Simulation summary

According to PBE, the (010) surface of Al2PSb [Cm] (4.1 Å film) has an electron affinity (EA) of 3.71 eV.
According to PBE, Ga2SbBi [R3m] (remark: doubtful) has a N(E) within ~0.4 eV of E_F of 0.091 states/eV per atom.
At the PBE level, a N-on-O substitution (site 2 of 2) in In3GaO6 [#146] (site fraction 1/24) shows an a of 5.456 Å, a lattice parameter c of 14.46 Å, a ⟨d⟩ from the doped site to its 4 NNs of 2.194 Å and a ΔV_atom/V_atom of 0.522 %.
At the HSE06 level, the (10-10) surface of CdS [P63mc] (10.9 Å film) shows an electron affinity (EA) of 4.25 eV. As measured, CdS (wurtzite, P63mc) has an electron affinity of 4.73 eV.
At the SevenNet-l3i5 (machine-learned potential) level, SrSnP [#129] shows a mean atomic volume of 29.1 A^3/atom.
At the PBEsol level, an atomically thin sheet of GeCrTe3 shows a computed E_gap of 0.18 eV.
According to r2SCAN, fluorite-type BaCl2 has an a of 7.334 Å, a ρ of 3.506 g/cc, a nearest-neighbor distance averaged over all atoms of 3.176 Å and a closest atom–atom distance of 3.176 Å. Experimentally, it has a = 7.311 Å (fluorite). Experimentally, BaCl2 (orthorhombic C23, Pnma) has a density of 3.888 g/cm³.
According to r2SCAN+rVV10, ZrSnS4 [P2/m] has a formation enthalpy of -1.17 eV/atom.
At the revPBE level, In2Ga4P3As3 [Cm] (remark: doubtful: it includes the strain energy of another functional's geometry) shows a mixing energy relative to In2PAs and Ga2PAs in the Cm structure of 13.13 meV/atom.
According to r2SCAN, O substituting for C in Hf2CSi [Imm2] (1 in 8) has a substitution energy E_sub of -3.39 eV.
According to PBEsol, Al3As2Sb(11-20) [#156] (4.1 Å thick) has an electron affinity (EA) of 3.79 eV.
According to r2SCAN+SOC, a Mo-on-Nb substitution in Nb2CIn MAX phase (site fraction 1/16) has a N(E) within ~0.4 eV of E_F of 0.435 states/eV per atom.
At the vdW-DF-C09 level, SnGeBi4Te8 [C2/m] shows a directionally averaged hole effective mass (harmonic mean) of 0.099 mₑ.
At the PBEsol level, Pb4SnTe2S3 [C2/m] shows a mixing energy relative to Pb4SnTe5 and Pb4SnS5 in the C2/m structure of 29.34 meV/atom.
At the optB88-vdW level, Nb2CN(11-20) [#187] (7.4 Å thick) shows a work function of 4.34 eV.
At the PBE level, Sb substituting for Si in CoNi3Si8 [Pm-3m] (1 in 16) shows an a of 5.484 Å, a ⟨d⟩ from the doped site to its 4 NNs of 2.465 Å and a ΔV_atom/V_atom of 4.487 %.